## Langmuir–Hinshelwood step Al(CH3CH(CH2)CH3)2* + RuCl4* → Al(CH3CH(CH2)CH3)2Cl* + RuCl3* on the Al-terminated RuAl(100) slab
harmonic transition-state theory on r²SCAN+rVV10//rev-vdW-DF2 results
remark: the same calculation in rev-vdW-DF2 missed its lab check on barriers; the barrier may be too low, as DFT didn't follow the whole path
base-10 logarithm of the per-site forward rate constant in s⁻¹ at 200 °C and unit coverages: 8.9
base-10 logarithm of the per-site forward rate constant in s⁻¹ at 300 °C and unit coverages: 9.5
base-10 logarithm of the per-site forward rate constant in s⁻¹ at 400 °C and unit coverages: 9.9

## Y2AlGe3 (space group Pnma, #62), r2SCAN-relaxed structure, b < a < c
HSE06 + Boltzmann transport with a constant mean free path results
remark: the same calculation in r2SCAN missed its lab check; a component's sign depends on the scattering that is assumed; so anisotropic that a polycrystal's value can lie far from the mean
low-field Hall coefficient R0 for H ∥ a at T = 295 K: -5.56 ×10⁻¹⁰ m³/C
ordinary Hall effect (OHE) coefficient in a weak b-axis magnetic field at 295 K (negative for electrons): -0.036 ×10⁻¹⁰ m³/C
ordinary Hall coefficient R0 in the low-field limit (T = 295 K, H ∥ c, negative for electrons): 6.72 ×10⁻¹⁰ m³/C
direction-averaged ordinary low-field Hall coefficient RH at 295 K (negative for electrons): 0.374 ×10⁻¹⁰ m³/C

## amorphous SiO2 with 4.1 OH per 100 Å² of surface, MoO2Cl2 adsorbed on a full inhibitor layer of 1,3-diisopropylimidazol-2-ylidene (bound by IiPr + H* → C9H17N2*; 0.7 per nm²), 1.45 nm² supercell
transition-state theory on HSE06-D3(BJ)//r²SCAN+rVV10 results
remark: not checked against measurements; one patch of a glass that a learned potential made; the slab has a lower form; with estimated vibrations
Arrhenius E_des for intact molecular desorption at 400 °C: 1.50 eV
log10 of the rate coefficient for molecular desorption in s⁻¹ at 250 °C: 2.8
log10 of the rate coefficient for molecular desorption in s⁻¹ at 400 °C: 6.1
log10 of the rate coefficient for molecular desorption in s⁻¹ at 550 °C: 8.1

## perovskite SrSnO3, (001) film at +3% biaxial strain, space group Pnma, pseudocubic axes a ≤ b, single domain at 0 K and fixed strain
r²SCAN+rVV10 with PBEsol's Born charges and ε∞ results
remark: not checked against measurements
directionally averaged static relative permittivity εr: 18.8
out-of-plane static dielectric constant: 15.5
static dielectric constant ε0 in the a direction: 20.5
εb(0): 20.5
static k value in the c direction: 15.5

## hydroxylated monoclinic ZrO2(-111), with 4.5 bridging OH per nm², O atom (bonded to H and C, and to Zr of the surface; donating an H bond to O) of intact adsorbed MeOH, coverage 0.75 per nm²
PBEsol ΔSCF on r²SCAN+rVV10 geometries results
remark: its lab check passed, but had no case like this; a bond of the surface opens
O 1s core-electron binding energy (CEBE) from the adsorbate-free substrate's vacuum level on a scale anchored to one measured line: 537.39 eV
O 1s binding energy shift relative to the substrate peak: 2.56 eV

## gaseous Ir(SiH3)(CO), name: carbonyl(silyl)iridium
ωB97M-V//ωB97X-D3(BJ) results
remark: not checked against measurements
vertical ionization energy: 8.13 eV
vertical electron affinity: 1.15 eV
anion VDE: 3.06 eV

## Pca2₁ HfO2 with 3.12% Ca on cation sites, compensated by vacancies on 1.56% of O sites, zero stress, one Hf31CaO63 special quasirandom structure (SQS)
DFT (r2SCAN) results
remark: not checked against measurements
VRH bulk modulus: 215 GPa
Hill-averaged shear modulus: 110 GPa

## rutile-structured TiO2 with Ti-site co-substitution of 1 Sc and 1 Ta per 8-f.u. supercell, energetically most favorable arrangement found, stress-free (P1), referred to the ideal rutile cell with a ≤ b
DFT-PBEsol results
remark: not checked against measurements; functionals give different space groups; undoped rutile TiO2 comes out much too soft; includes local shifts around the defects
average polar displacement of Ti along a: 0.005 Å
avg. Ti polar shift ∥ b: 0.038 Å
c component of the average Ti polar displacement: 0.011 Å